DFT results

| Compound | Symmetry | System | Functional | Ionization potential [eV] |
|---|---|---|---|---|
| MgHgZnTe3 | Cm | (010) facet, 6.7 Å film | PBEsol+D3 | 5.29 |